Simulation summary

Q: What does optB88-vdW give for a lithium substitutional on molybdenum in A15 AlMo₃ (space group Pm3̄n) (1 of 24 replaced) (remark: doubtful: it includes the strain energy of another functional's geometry)?
A: The substitution energy E_sub is 1.78 eV.

Task: estimate the r²SCAN result for a mercury substitutional on aluminum in AlCNb₂ MAX phase (1 of 8 replaced) (remark: doubtful).
Answer: substitution energy E_sub 1.19 eV

Q: What does r2SCAN+rVV10 give for Pd substituting for Mo (site 2 of 2) in beta-MgMoO4 (space group C2/m) (1 in 4) (remark: doubtful: it includes the strain energy of another functional's geometry)?
A: The substitution energy E_sub is 11.49 eV.

Q: What does HSE give for Ge substituting for Si (9-fold site) in BaRh6Si4 (space group P-6m2) (1 in 12) (remark: doubtful: it includes the strain energy of another functional's geometry)?
A: The substitution energy E_sub is 0.94 eV.

Task: estimate the GGA-PBEsol result for an antimony substitutional on phosphorus in NiAs-type aluminium phosphide (1 of 18 replaced).
Answer: substitution energy E_sub 1.42 eV

Task: estimate the r²SCAN result for Al substituting for Si (5-fold site) in Sr2Au4ZnSi3 (space group C222) (1 in 9).
Answer: substitution energy E_sub -0.42 eV

Task: estimate the SevenNet-0+D3(BJ) (machine-learned potential) result for O substituting for N (site 3 of 3) in Ga4N3P (space group Pm) (1 in 12).
Answer: substitution energy E_sub -2.00 eV

Task: estimate the MACE-MPA-0 (machine-learned potential) result for a rhodium substitutional on cobalt in CoPZr₄ (space group P4/mcc) (1 of 4 replaced).
Answer: substitution energy E_sub -0.86 eV